DFT results

orthorhombic ZnAs (Pbca, orthorhombic), Ge substitutional on As
functional: DFT-HSE06
transition level above valence band (0/-1): 0.00 eV
transition level below conduction band (0/-1): 0.90 eV

β-B2O3 (Cmc21), (010) surface, ending in O over B
functional: DFT-r2SCAN
outer atoms move out from slab middle (O): -0.04 Å

orthorhombic SeS (Fddd, orthorhombic), (001) facet, terminated by Se over 2 S, from the bulk band edges
functional: DFT-HSE06
ionization potential: 5.48 eV

SrHf4(AsO4)6 (R-3), (01-12) surface, ending in As over O
functional: DFT-r2SCAN
filled surface states above valence top: 1.03 eV
empty surface states below conduction bottom: 0.22 eV
tensile surface stress averaged over directions: 1.2 N/m

WO3 (P21/c), interstitial Ru
functional: DFT-HSE06
remark: further charges may be stable
emission width at 300 K (hole capture at charge +3): 0.67 eV

baddeleyite-type TiO$_2$ (P2$_1$/c, monoclinic), (001) facet, terminated by O over O and Ti, from the bulk band edges
functional: DFT-HSE06
electron affinity: 4.74 eV
measured: TiO2 (rutile, P42/mnm): electron affinity = 4 eV (single crystal, derived from Au barrier height, assuming effective mass 9 m0, Au Schottky barrier)

rhombohedral AlCrF$_6$ (R-3, rhombohedral), (10-14) facet, terminated by 2 F over AlCrF$_2$
functional: r²SCAN+U
surface energy: 1.16 J/m²

D03-ordered Fe$_3$Al, aluminum–iron anti-site defect pair, charge: 0
functional: DFT-r2SCAN
energy to exchange two nearby atoms: -0.26 eV

hexagonal Dy$_3$CuGeSe$_7$ (P6$_3$, hexagonal), H in an interstitial position, at the allowed chemical potentials that minimize its formation energy
functional: r²SCAN with HSE06 band edges
formation energy with Fermi level at valence band top (charge +1): 0.94 eV
formation energy with Fermi level at valence band top (charge 0): 2.52 eV
formation energy with Fermi level at valence band top (charge -1): 3.06 eV

tetragonal HgCdTe$_2$ (P-4m2, tetragonal), Te vacancy migration, ion charge: -2, path: the easiest that leads in all three directions
functional: r²SCAN+rVV10 on a learned potential's paths
migration barrier in all three directions: 1.12 eV

rhombohedral LiAsF$_6$ (R-3, rhombohedral), S substitutional on F
functional: DFT-HSE06
remark: further charges may be stable
transition level above valence band (0/-1): 6.03 eV
transition level below conduction band (0/-1): 2.34 eV

rhombohedral ScI$_3$ (R-3, rhombohedral), I interstitial, at the allowed chemical potentials that minimize its formation energy
functional: r²SCAN+rVV10 with HSE06 band edges
formation energy with Fermi level in mid gap: 3.01 eV

orthorhombic Lu$_3$B$_5$O$_{12}$ (Pmna, orthorhombic), N substitutional on O, Wyckoff site 4g, x = 0.25, y = 0.66, z = 0.25
functional: DFT-HSE06
remark: further charges may be stable
transition level above valence band (0/-1): 1.93 eV
transition level below conduction band (0/-1): 5.23 eV

BiBO3 (P21/c), interstitial O
functional: r²SCAN with HSE06 band edges
remark: further charges may be stable
transition level above valence band (-1/-2): 1.31 eV
transition level below conduction band (-1/-2): 3.12 eV

tetragonal K$_2$SnBr$_6$ (P4/mnc, tetragonal), (201) facet, terminated by half a plane of Br over half a plane of Br, half a plane of K$_2$Br$_2$, half a plane of Br, Sn, half a plane of Br and K$_2$Br$_2$
functional: r²SCAN+rVV10
outer atoms move out from slab middle (Br): -0.12 Å

Sr2Sc2(B2O5)(BO3)2 (P-1), interstitial H
functional: DFT-HSE06
transition level above valence band (+1/-1): 3.81 eV
transition level below conduction band (+1/-1): 2.66 eV

tetragonal PrSbTe (P4/nmm, tetragonal)
functional: r²SCAN+rVV10
nearest neighbours (Sb–Sb): 3.07 Å
nearest neighbours (Pr–Te): 3.22 Å

tetragonal La$_2$Te (I4/mmm, tetragonal), (103) facet, terminated by half a plane of La over Te
functional: r²SCAN+rVV10
outer atoms move out from slab middle (La): -0.13 Å

orthorhombic MgAlBO$_4$ (Pnma, orthorhombic), (121) facet, terminated by half a plane of O over 3 O, from the bulk band edges
functional: DFT-HSE06
ionization potential: 9.06 eV

β-Si3N4 (P63/m), Pb on Si's site
functional: r²SCAN with HSE06 band edges
transition level above valence band (0/-2): 3.15 eV
transition level below conduction band (0/-2): 2.61 eV

tetragonal HgBeSe$_2$ (I-42d, tetragonal), (101) facet, terminated by half a plane of Hg over Se, from the bulk band edges
functional: DFT-HSE06
electron affinity: 4.29 eV

La4As3 (R-3m)
functional: r²SCAN+rVV10
energy of formation: -1.52 eV per atom

hexagonal La2O3 (P-3m1), Si on La's site next to interstitial O
functional: DFT-HSE06
metastable transition level above valence band (+1/0): 2.10 eV
metastable transition level below conduction band (+1/0): 3.20 eV
metastable transition level above valence band (0/-1): 1.24 eV
metastable transition level below conduction band (0/-1): 4.07 eV

hexagonal BaFe$_4$O$_7$ (P6$_3$/m, hexagonal), (10-10) facet, terminated by BaFe$_2$O$_4$ over Fe$_4$O$_6$
functional: r²SCAN+U
outer atoms move out from slab middle (Ba): -0.16 Å
outer atoms move out from slab middle (Fe): -0.26 Å
outer atoms move out from slab middle (O): 0.00 Å